TiCuB [P-3m1] by LAK (remark: doubtful: it includes the strain energy of another functional's geometry) → energy of formation -0.44 eV per atom
hexagonal intermetallic Hf2Ti2Al3 [P6/mmm, No. 191], +3% uniaxial deformation along [1-100], cell otherwise fixed by LAK → calculated band gap 0.00 eV
monoclinic zirconium tin selenide (ZrSnSe4) [P2/m, No. 10] by r²SCAN+rVV10 (remark: doubtful: it includes the strain energy of another functional's geometry) → energy of formation -0.95 eV per atom
hexagonal intermetallic CrMoRu6 [P-6m2, No. 187], uniaxial strain ε = +2% along [11-20] by MACE-MPA-0 (machine-learned potential) → energy relative to the unstrained cell 7.093 meV/atom, uniaxial stress, positive in tension 7.909 GPa